Computed values

BN [F-43m], nitrogen-on-boron antisite, charge -1, Cs symmetry, atom: the defect's N, with 2 N as neighbours / RPBE at r²SCAN's lattice / single-atom (Einstein) wavenumber (stiffest axis, with all other atoms held) 786 cm-1